Simulation summary

Within DFT-PBEsol, diffusion of Sn-site Zr via Sn vacancies in rutile SnO₂ (path: the lowest for long-range travel, charge -4) (remark: not checked against measurements) is found to have a lowest principal value of the migration dipole tensor, P_saddle − ⟨P_ground⟩ with the ground state averaged over its orientations (positive when it dilates the lattice) of -13.6 eV, a middle eigenvalue of ΔP = P_saddle − ⟨P_ground state⟩, with ⟨ ⟩ the average over orientations (positive for lattice expansion) of -8.0 eV and a max. principal value of the migration dipole tensor, transition state minus orientational average of the ground state (> 0 for expansion) of 10.0 eV. Diffusion of Ca-site Sc via Ca vacancies in α-CaF₂ (path: the lowest for long-range travel, charge -1) was studied in hybrid DFT (HSE06) (remark: not checked against measurements), where its lowest principal value of the migration dipole tensor, P_saddle − ⟨P_ground⟩ with the ground state averaged over its orientations (positive when it dilates the lattice) equals 7.1 eV, its middle eigenvalue of ΔP = P_saddle − ⟨P_ground state⟩, with ⟨ ⟩ the average over orientations (positive for lattice expansion) equals 14.1 eV and its max. principal value of the migration dipole tensor, transition state minus orientational average of the ground state (> 0 for expansion) equals 15.0 eV. Diffusion of N-site As via N vacancies in θ-TaN (path: the lowest for long-range travel within one plane) was studied in DFT-PBEsol (remark: a rival form or path lies close; a doubtful electronic state; not checked against measurements), where its lowest principal value of the migration dipole tensor, P_saddle − ⟨P_ground⟩ with the ground state averaged over its orientations (positive when it dilates the lattice) equals -1.9 eV, its middle eigenvalue of ΔP = P_saddle − ⟨P_ground state⟩, with ⟨ ⟩ the average over orientations (positive for lattice expansion) equals 1.0 eV and its max. principal value of the migration dipole tensor, transition state minus orientational average of the ground state (> 0 for expansion) equals 10.4 eV. Within DFT-PBEsol, diffusion of Co-site Re via Co vacancies in hcp Co (P6₃/mmc, #194) (path: the lowest for long-range travel) (remark: a rival form or path lies close; the same calculation in RPBE missed its lab check) is found to have a lowest principal value of the migration dipole tensor, P_saddle − ⟨P_ground⟩ with the ground state averaged over its orientations (positive when it dilates the lattice) of -1.7 eV, a middle eigenvalue of ΔP = P_saddle − ⟨P_ground state⟩, with ⟨ ⟩ the average over orientations (positive for lattice expansion) of 4.0 eV and a max. principal value of the migration dipole tensor, transition state minus orientational average of the ground state (> 0 for expansion) of 7.0 eV.